compound & space group & system & functional & remark & core-level F 1s binding-energy shift (relative to F on O's site at charge +1) [eV] \\
\hline
α-Al2O3 & R-3c & F on O's site next to Zn on Al's site, charge -2, atom: F with 3 Al at 1.77 to 2.29 Å, 3 O at 2.16 to 2.29 Å and 1 Zn at 2.17 Å, part of the defect & PBEsol ΔSCF on r2SCAN geometries & such values missed their lab check, which had only other elements & -4.34 \\